At the DFT (LDA) level, Co on the Ru site at the Σ3 (111)[1-10] symmetric tilt grain boundary of CsCl-type RuAl (segregant areal density 6.49 nm^-2) (remark: the functionals differ on the solute's moment) shows a magnetic moment of the Co solute of 0.00 μB.

At the DFT-PBEsol level, Co impurity at the hcp Ru (10-11)[1-210] symmetric tilt GB (substituted for Ru, areal solute concentration 1.52 atoms/nm²) (remark: the functionals differ on the solute's moment) shows a magnetic moment of the Co solute of 0.00 μB.